Calculated properties

- monoclinic Ca3PtGe3 (C2/m): r2SCAN real part of the dielectric constant at a wavelength of 633 nm 9.4, absorptive part ε2 of the complex permittivity for 633 nm light 12
- tetragonal Ru2CrAl (P4/mmm): r2SCAN real part of the dielectric constant at a wavelength of 633 nm -0.62, absorptive part ε2 of the complex permittivity for 633 nm light 32
- tetragonal BaZn2GaAl (I-4m2): r2SCAN real part of the dielectric constant at a wavelength of 633 nm -5.8, absorptive part ε2 of the complex permittivity for 633 nm light 20
- monoclinic Hf5O2N5 (C2/m): r2SCAN real part of the dielectric constant at a wavelength of 633 nm 5.4, absorptive part ε2 of the complex permittivity for 633 nm light 3.5
- monoclinic HfPd8Zn2 (C2/m): r2SCAN real part of the dielectric constant at a wavelength of 633 nm -4.0, absorptive part ε2 of the complex permittivity for 633 nm light 23
- CaMgAu (P-62m): r2SCAN real part of the dielectric constant at a wavelength of 633 nm -13, absorptive part ε2 of the complex permittivity for 633 nm light 12
- rhombohedral La2Ni5Zn2 (R-3m): r2SCAN real part of the dielectric constant at a wavelength of 633 nm -7.7, absorptive part ε2 of the complex permittivity for 633 nm light 21
- tetragonal ScPd5Se (P4/mmm): r2SCAN real part of the dielectric constant at a wavelength of 633 nm -1.5, absorptive part ε2 of the complex permittivity for 633 nm light 24
- monoclinic YAu2Sn2 (P21/m): r2SCAN real part of the dielectric constant at a wavelength of 633 nm -4.3, absorptive part ε2 of the complex permittivity for 633 nm light 23
- hexagonal MgInGa (P-62m): r2SCAN real part of the dielectric constant at a wavelength of 633 nm -37, absorptive part ε2 of the complex permittivity for 633 nm light 34
- tetragonal Rh2MnSi (P4/mmm): r2SCAN real part of the dielectric constant at a wavelength of 633 nm 3.6, absorptive part ε2 of the complex permittivity for 633 nm light 15
- monoclinic HfAu6Zn5 (P2/m): r2SCAN real part of the dielectric constant at a wavelength of 633 nm -14, absorptive part ε2 of the complex permittivity for 633 nm light 23
- orthorhombic AuIn2Te (Pmn21): r2SCAN+rVV10 real part of the dielectric constant at a wavelength of 633 nm -0.25, absorptive part ε2 of the complex permittivity for 633 nm light 23
- monoclinic Pd8Bi2Se (C2/m): r2SCAN real part of the dielectric constant at a wavelength of 633 nm -2.1, absorptive part ε2 of the complex permittivity for 633 nm light 21
- hexagonal CaZrSe3 (P63/mmc): r2SCAN+rVV10 real part of the dielectric constant at a wavelength of 633 nm 11, absorptive part ε2 of the complex permittivity for 633 nm light 6.4
- BaSrMg2 (Cm): r2SCAN real part of the dielectric constant at a wavelength of 633 nm -6.7, absorptive part ε2 of the complex permittivity for 633 nm light 9.7
- tetragonal CoSe (P4/nmm): r2SCAN+rVV10 real part of the dielectric constant at a wavelength of 633 nm 0.88, absorptive part ε2 of the complex permittivity for 633 nm light 11
- orthorhombic HfAgIn (Pmmn): r2SCAN real part of the dielectric constant at a wavelength of 633 nm 3.3, absorptive part ε2 of the complex permittivity for 633 nm light 16
- rhombohedral Ta2RhC (R-3m): r2SCAN real part of the dielectric constant at a wavelength of 633 nm 2.9, absorptive part ε2 of the complex permittivity for 633 nm light 23
- VW (P21/m): r2SCAN real part of the dielectric constant at a wavelength of 633 nm -0.31, absorptive part ε2 of the complex permittivity for 633 nm light 24
- LaIr2Si2 (P4/nmm): r2SCAN real part of the dielectric constant at a wavelength of 633 nm 1.7, absorptive part ε2 of the complex permittivity for 633 nm light 14
- tetragonal Ti2SiP3 (P-4m2): r2SCAN real part of the dielectric constant at a wavelength of 633 nm 21, absorptive part ε2 of the complex permittivity for 633 nm light 19
- tetragonal Ca2AuBi (P4/mmm): r2SCAN+rVV10 real part of the dielectric constant at a wavelength of 633 nm -1.4, absorptive part ε2 of the complex permittivity for 633 nm light 11
- monoclinic Ti6Ni2N (C2/m): r2SCAN real part of the dielectric constant at a wavelength of 633 nm -3.1, absorptive part ε2 of the complex permittivity for 633 nm light 22
- hexagonal BaHf3N4 (P63/mmc): r2SCAN real part of the dielectric constant at a wavelength of 633 nm -4.0, absorptive part ε2 of the complex permittivity for 633 nm light 2.0
- tetragonal FeNiP (I-4m2): r2SCAN real part of the dielectric constant at a wavelength of 633 nm -0.95, absorptive part ε2 of the complex permittivity for 633 nm light 21
- tetragonal NiB (I41/amd): r2SCAN real part of the dielectric constant at a wavelength of 633 nm 2.0, absorptive part ε2 of the complex permittivity for 633 nm light 21
- Mg3Ir (P63cm): r2SCAN real part of the dielectric constant at a wavelength of 633 nm -3.3, absorptive part ε2 of the complex permittivity for 633 nm light 17
- trigonal Rh2SnS3 (P-3m1): r2SCAN real part of the dielectric constant at a wavelength of 633 nm 6.9, absorptive part ε2 of the complex permittivity for 633 nm light 17
- cubic Ca3Mg (Pm-3m): r2SCAN real part of the dielectric constant at a wavelength of 633 nm -11, absorptive part ε2 of the complex permittivity for 633 nm light 5.3
- orthorhombic La4SbAs2S (Imma): r2SCAN+rVV10 real part of the dielectric constant at a wavelength of 633 nm 9.0, absorptive part ε2 of the complex permittivity for 633 nm light 6.9
- monoclinic Ra4SbBr4 (C2/m): r2SCAN+rVV10 real part of the dielectric constant at a wavelength of 633 nm 3.8, absorptive part ε2 of the complex permittivity for 633 nm light 0.99